Simulation summary

formula, case, theory, remark, result
gaseous RhF2(OH), name: difluoro(hydroxo)rhodium, ωB97M-V//ωB97X-D3(BJ), -, proportion of Rh 4d character in the extra electron's orbital in the optimised anion structure 76 %; proportion of F 2p character in the extra electron's orbital in the optimised anion structure 11 %; proportion of Rh 5s character in the extra electron's orbital in the optimised anion structure 8 %; root-mean-square radius of the excess electron's orbital at the optimized anion geometry 1.2 Å
gaseous RhMe3, name: trimethylrhodium, ωB97M-V//ωB97X-D3(BJ), -, proportion of Rh 4d character in the extra electron's orbital in the optimised anion structure 58 %; proportion of C 2p character in the extra electron's orbital in the optimised anion structure 31 %; proportion of C 2s character in the extra electron's orbital in the optimised anion structure 4 %; root-mean-square radius of the excess electron's orbital at the optimized anion geometry 1.7 Å
gaseous RhCp(PMe3), name: (cyclopentadienyl)(trimethylphosphine)rhodium, ωB97M-V//ωB97X-D3(BJ), -, proportion of Rh 4d character in the extra electron's orbital in the optimised anion structure 66 %; proportion of C 2p character in the extra electron's orbital in the optimised anion structure 24 %; proportion of P 3p character in the extra electron's orbital in the optimised anion structure 4 %; fraction of the relaxed anion's excess-electron orbital outside the occupied free-atom shells 4 %; root-mean-square radius of the excess electron's orbital at the optimized anion geometry 1.8 Å
gaseous Rh(Me-amd)(cod), "name: (1,5-cyclooctadiene)(N,N'-dimethylacetamidinato)rhodium", ωB97M-V//ωB97X-D3(BJ), the ion is at best metastable, proportion of Rh 4d character in the extra electron's orbital in the optimised anion structure 44 %; proportion of C 2p character in the extra electron's orbital in the optimised anion structure 40 %; fraction of the relaxed anion's excess-electron orbital outside the occupied free-atom shells 6 %; root-mean-square radius of the excess electron's orbital at the optimized anion geometry 2.0 Å
gaseous Rh(MeCp)(cod), "name: (1,5-cyclooctadiene)(methylcyclopentadienyl)rhodium", ωB97M-V//ωB97X-D3(BJ), the ion is at best metastable, proportion of Rh 4d character in the extra electron's orbital in the optimised anion structure 51 %; proportion of C 2p character in the extra electron's orbital in the optimised anion structure 41 %; root-mean-square radius of the excess electron's orbital at the optimized anion geometry 2.1 Å
gaseous RhBr(CO), name: bromo(carbonyl)rhodium, ωB97M-V//ωB97X-D3(BJ), -, proportion of Rh 4d character in the extra electron's orbital in the optimised anion structure 54 %; proportion of Rh 5s character in the extra electron's orbital in the optimised anion structure 37 %; root-mean-square radius of the excess electron's orbital at the optimized anion geometry 1.6 Å
gaseous RhMeCl, name: chloro(methyl)rhodium, ωB97M-V//ωB97X-D3(BJ), -, proportion of Rh 4d character in the extra electron's orbital in the optimised anion structure 57 %; proportion of Rh 5s character in the extra electron's orbital in the optimised anion structure 26 %; proportion of C 2p character in the extra electron's orbital in the optimised anion structure 13 %; root-mean-square radius of the excess electron's orbital at the optimized anion geometry 1.5 Å
gaseous RhF2Cl, name: chlorodifluororhodium, ωB97M-V//ωB97X-D3(BJ), a ground state's spin is unsure, proportion of Rh 4d character in the extra electron's orbital in the optimised anion structure 74 %; proportion of F 2p character in the extra electron's orbital in the optimised anion structure 14 %; proportion of Cl 3p character in the extra electron's orbital in the optimised anion structure 10 %; root-mean-square radius of the excess electron's orbital at the optimized anion geometry 1.4 Å
gaseous RhCl(CO), name: carbonylchlororhodium, ωB97M-V//ωB97X-D3(BJ), -, proportion of Rh 4d character in the extra electron's orbital in the optimised anion structure 53 %; proportion of Rh 5s character in the extra electron's orbital in the optimised anion structure 38 %; root-mean-square radius of the excess electron's orbital at the optimized anion geometry 1.6 Å
gaseous RhCl4, name: rhodium tetrachloride, ωB97M-V//ωB97X-D3(BJ), -, proportion of Rh 4d character in the extra electron's orbital in the optimised anion structure 60 %; proportion of Cl 3p character in the extra electron's orbital in the optimised anion structure 40 %; root-mean-square radius of the excess electron's orbital at the optimized anion geometry 1.8 Å
gaseous RhCp(NMe3), name: (cyclopentadienyl)(trimethylamine)rhodium, ωB97M-V//ωB97X-D3(BJ), a ground state's spin is unsure; the ion is at best metastable, proportion of Rh 4d character in the extra electron's orbital in the optimised anion structure 51 %; proportion of Rh 5s character in the extra electron's orbital in the optimised anion structure 33 %; proportion of C 2p character in the extra electron's orbital in the optimised anion structure 9 %; root-mean-square radius of the excess electron's orbital at the optimized anion geometry 2.0 Å
gaseous Rh(acac)(CO), name: (acetylacetonato)(carbonyl)rhodium, ωB97M-V//ωB97X-D3(BJ), -, proportion of Rh 4d character in the extra electron's orbital in the optimised anion structure 63 %; proportion of Rh 5s character in the extra electron's orbital in the optimised anion structure 16 %; proportion of O 2p character in the extra electron's orbital in the optimised anion structure 9 %; proportion of C 2p character in the extra electron's orbital in the optimised anion structure 4 %; root-mean-square radius of the excess electron's orbital at the optimized anion geometry 1.6 Å
gaseous RhClBr2, name: dibromochlororhodium, ωB97M-V//ωB97X-D3(BJ), a ground state's spin is unsure, proportion of Rh 4d character in the extra electron's orbital in the optimised anion structure 72 %; proportion of Br 4p character in the extra electron's orbital in the optimised anion structure 20 %; proportion of Cl 3p character in the extra electron's orbital in the optimised anion structure 8 %; root-mean-square radius of the excess electron's orbital at the optimized anion geometry 1.6 Å
gaseous Rh(thd)(CO)2, "name: dicarbonyl(2,2,6,6-tetramethyl-3,5-heptanedionato)rhodium", ωB97M-V//ωB97X-D3(BJ), -, proportion of Rh 4d character in the extra electron's orbital in the optimised anion structure 38 %; proportion of C 2p character in the extra electron's orbital in the optimised anion structure 26 %; proportion of O 2p character in the extra electron's orbital in the optimised anion structure 15 %; proportion of C 2s character in the extra electron's orbital in the optimised anion structure 13 %; fraction of the relaxed anion's excess-electron orbital outside the occupied free-atom shells 6 %; root-mean-square radius of the excess electron's orbital at the optimized anion geometry 2.0 Å